Computed values

Formula, Space group, Functional, Bulk modulus B [GPa]
Cd4S3Te, Pmn21, DFT (PBEsol), 55
GaSiO3, P-31m, MACE-MPA-0+D3(BJ) (machine-learned potential), 145
AgCu2Al, I-4m2, EAM (force field), 119
Li2TlAsI6, R-3, DFT (PBEsol), 13
Ge2Si2C, R3m, DFT (PBEsol), 96
LiAgCu, P3m1, SevenNet-l3i5 (machine-learned potential), 71
In2Al4N3As3, P3m1, MACE-MPA-0 (machine-learned potential), 94
PbNb2O6, C2/m, MACE-MPA-0 (machine-learned potential), 91
La2Ga2O2Se3S, Pmc21, HSE06 hybrid DFT, 74
MgSb2O6, P-31m, DFT (PBEsol), 120
Ba3Se2Te, P-3m1, PET-OMat-S+D3(BJ) (machine-learned potential), 36
Cu6AlGa, P-6m2, PET-MAD-S 1.6 (machine-learned potential), 130
BaSr2Pb3Se6, C2/m, PET-MAD-S 1.6 (machine-learned potential), 45
Ba3Lu4O9, R-3, DFT (PBEsol), 120
Ge3TiO8, P2/m, PET-OMAD-S (machine-learned potential), 224
Cs4Ca4SbPAs2, I4mm, DFT (PBEsol), 21